amorphous InZnO_x (In/Zn = 1/3), O atom (bonded to 1 In and 3 Zn at 1.85 to 2.13 Å), quenched structure 6, no defects
functional: LAK on r2SCAN geometries
remark: such values missed their lab check; a learned potential made the glass
nuclear quadrupole coupling constant C_Q of ¹⁷O: 2.69 MHz